crystal  symmetry  system  method  result
YNaO2  #194  -  hybrid DFT (HSE06)  magnetic moment 0.0 μB per atom
In8CuMg2  #123  (113)-oriented surface  DFT (r2SCAN)  surface energy 0.4 J/m²